| formula | symmetry | case | theory | remark | zero-field splitting D (spin-spin part only) [MHz] | size of the zero-field splitting E (spin-spin part only) [MHz] |
|---|---|---|---|---|---|---|
| 3C-SiC | F-43m | vacancy of C next to a vacancy of Si, 3C polytype, charge 0, spin 1, about C3v symmetry | PBEsol on HSE06 geometries | such values missed their lab check; not corrected for spin contamination | 1673 | 0.00 |